Calculated properties

[DFT (r2SCAN)] As3 Be4 Fr1 in P4/mmm, no. 123: electrons per atom (filled shells, As 4s) = 1.3, band centre from the valence band top (filled shells, As 4s) = -10.83 eV, electrons per atom (filled shells, As 4p) = 3.8, band centre from the valence band top (filled shells, As 4p) = -3.03 eV
[DFT (r2SCAN)] Co2 Mg1 Sn2 in Pmmn, no. 59: electrons per atom (filled shells, Co 3d) = 8.1, band centre from the Fermi level (filled shells, Co 3d) = -1.69 eV, electrons per atom (filled shells, Sn 5s) = 1.5, band centre from the Fermi level (filled shells, Sn 5s) = -7.87 eV, electrons per atom (filled shells, Sn 5p) = 3.1, band centre from the Fermi level (filled shells, Sn 5p) = -3.43 eV
[DFT (r2SCAN)] Fe4 Pt1 Zr1 in F-43m, no. 216: electrons per atom (filled shells, Zr 4d) = 3.2, band centre from the Fermi level (filled shells, Zr 4d) = -2.66 eV, electrons per atom (filled shells, Fe 3d) = 6.7, band centre from the Fermi level (filled shells, Fe 3d) = -2.60 eV, electrons per atom (filled shells, Pt 5d) = 9.0, band centre from the Fermi level (filled shells, Pt 5d) = -3.69 eV
[DFT (r2SCAN)] MnRhAu2 in I-4m2: electrons per atom (filled shells, Mn 3d) = 5.5, band centre from the Fermi level (filled shells, Mn 3d) = -3.01 eV, electrons per atom (filled shells, Rh 4d) = 8.6, band centre from the Fermi level (filled shells, Rh 4d) = -1.66 eV, electrons per atom (filled shells, Au 5d) = 9.7, band centre from the Fermi level (filled shells, Au 5d) = -4.63 eV